First-principles data

According to HSE06 hybrid DFT, Ta2MnRu [Fm-3m] has a lowest ω_opt(Γ) (< 0 if imaginary) of 141.1 cm-1. According to DFT (PBEsol), Sr2Au [Pnnm] (biaxial ε∥ = +2.4%, (010) plane) has a lowest ω_opt(Γ) (< 0 if imaginary) of 27.52 cm-1.